Computed values

## B4 Cr4 Ga1 (P4̄m2)
DFT (r2SCAN) results
maximum local moment m_max: 1.05 Bohr magnetons
spontaneous magnetization: 0.00 T
abs(P(E_F)): 0.00 %
magnetic energy difference ΔE = E_other − E_FM (lowest-energy other order): -16 meV per magnetic atom